| compound | case | method | remark | result |
|---|---|---|---|---|
| non-crystalline InGaZnO₄ formed by cooling at 3 kelvin per picosecond | Ga atom (bonded to 4 O at 1.79 to 1.89 Å), defect-free, quenched sample 5 | LAK on r2SCAN geometries | such values missed their lab check; a learned potential made the glass | ⁷¹Ga quadrupolar coupling constant C_Q -20.1 MHz |
| a-InGaZnO (In:Ga:Zn = 1:3:2) | Ga atom (bonded to 5 O; 3.57 Å from the defect) at interstitial H (charge -1; as H on metal; nearest metals Zn at 1.6 Å, Ga at 2.2 Å, Zn at 2.7 Å, Ga at 2.9 Å and In at 3.0 Å) | r2SCAN meta-GGA | such values missed their lab check; a learned potential made the glass; usually not the lowest form at this charge | ⁷¹Ga quadrupolar coupling constant C_Q 15.2 MHz; quadrupolar asymmetry parameter ηQ 0.16 |
| amorphous Ga₂O₃ (a-Ga₂O₃) | Ga atom (bonded to 5 O; 3.33 Å from the defect) at an O vacancy holding two H (charge +2; as one H on metal and a hydroxyl; the missing O was bonded to 3 Ga; nearest metals Ga at 1.8 Å, Ga at 1.8 Å, Ga at 2.6 Å, Ga at 3.1 Å and Ga at 3.5 Å) | HSE06 on r2SCAN geometries | such values missed their lab check; a learned potential made the glass | ⁷¹Ga quadrupolar coupling constant C_Q -20.9 MHz |